Computed values

| Formula | Space group | System | Functional | Remark | Result |
|---|---|---|---|---|---|
| lutetium nickel borocarbide | #69 | - | PET-OMat-S (machine-learned potential) | - | volume 11 Å³ per atom |
| GeSb₂STe₃ | #160 | atomically thin sheet, number of layers: 1 | rev-vdW-DF2 | - | mean distance to the nearest neighbour 2.889 Å; height between the outermost atoms 10.63 Å; lattice constant a 4.158 Å |
| ZrTiSe₄ | #10 | atomically thin sheet, 2L | PBE+D3(BJ) | - | theoretical band gap 0.0 eV |
| scandium | #225 | Ta(Sc), 1/27 substitution | DFT-PBE | doubtful: it includes the strain energy of another functional's geometry | substitution energy 0.4 eV |
| VWO5 | Pm | - | DFT-PBEsol | - | volume 12 Å³ per atom |
| MnFeGaBi | #31 | - | DFT-PBEsol | - | density of states within about 0.2 eV of the Fermi level 0.696 states/eV per atom; spin polarisation near the Fermi level -18.79 %; largest spin moment on one atom 2.570 μB |
| La₂Pt₃AuSi₄ | #5 | Ge(Si) (site 1 of 2), 1/12 substitution | MACE-MPA-0 (machine-learned potential) | - | substitution energy 0.3 eV |
| HgZnSSe (112̄0) | #160 | t_film = 6.1 Å | MACE-MPA-0 (machine-learned potential) | - | surface energy 0.3 J/m² |
| PbSnSSe | #156 | - | PET-OMAD-S (machine-learned potential) | without LO-TO splitting | highest zone-center phonon frequency 197 cm⁻¹ |
| Ga₅Al₃N₃As₅ | #156 | - | DFT (LDA) | - | lattice constant a 3.668 Å; lattice constant c 24.12 Å; density 4.999 g/cm³; mean distance to the nearest neighbour 2.149 Å; mean distance from As to its 4 nearest neighbours 2.361 Å |
| GaAlPSb | R3m | neutral P vacancy, 28-atom cell, from the pure elements | PET-OMAD-S (machine-learned potential) | - | formation energy 2.6 eV |
| B2 CoAl | Pm-3m | (110) surface, 4.0 Å film | DFT-PBEsol | - | density of states within about 0.2 eV of the Fermi level 1.480 states/eV per atom |
| GeSiO4 | Cmmm | - | PBE0@PBE | - | theoretical band gap 5.8 eV |
| Ga₂AlP₃ | #9 | - | MACE-MPA-0 (machine-learned potential) | - | volume 21 Å³ per atom |
| B₂SbAs | #115 | Ge(As), 10% Ge-doped | DFT-PBE | - | theoretical widest gap near the Fermi level 0.825 eV; theoretical gap between filled and empty levels 0.000 eV |
| Bi₂VSbO₈ | #2 | - | DFT (r2SCAN) | doubtful: it includes the strain energy of another functional's geometry | formation energy -1.8 eV per atom |
| ScGaO₃ | #161 | Ti(Sc), 1/8 substitution | DFT-PBEsol | - | theoretical widest gap near the Fermi level 3.838 eV; theoretical gap between filled and empty levels 0.000 eV |
| SnSiO₄ | #65 | - | DFT (r2SCAN) | - | volume 10 Å³ per atom |
| InGa₂Sb₃Te₉ | - | atomically thin sheet | DFT-PBEsol | doubtful: the cell and its end members may not have kept one structure | energy of mixing from InSbTe3 and GaSbTe3 as such sheets 1.222 meV/atom |
| SnPS3 | - | Pb substituting for Sn in a sheet, 1 in 6 | DFT-PBE | - | lattice constant a 6.669 Å; height between the outermost atoms 3.440 Å; mean distance from the doped site to its 6 nearest neighbours 3.029 Å; change in area per atom 0.348 % |
| NbWSe₄ | #12 | - | PBE+D3(BJ) | - | lattice constant a 25.83 Å; lattice constant b 3.349 Å; lattice constant c 5.806 Å; density 8.039 g/cm³; mean distance to the nearest neighbour 2.547 Å; β of the conventional cell 102.9 ° |
| In₃GaTe₂Se₂ | #156 | Sb(Se) (next to 3 Ga), 1/8 substitution | r2SCAN+D3(BJ) | doubtful: it includes the strain energy of another functional's geometry | substitution energy 1.2 eV |
| alpha-PbF2 | Pnma | (001) surface, 11.7 Å film | DFT-PBE | - | surface energy 0.2 J/m² |
| In₃GaTe₄ | #6 | - | r2SCAN+rVV10 | - | hole mass (harmonic mean over directions) 0.177 m_e |